First-principles data

Compound  Space group  Functional  Remark  Result
Pt₃PdS₈  R3̄m, No. 166  rev-vdW-DF2  doubtful  hole mass (harmonic mean over directions) 1.833 m_e
YZrFeGe2  C2/m  rev-vdW-DF2  -  density of states within about 0.2 eV of the Fermi level 0.705 states/eV per atom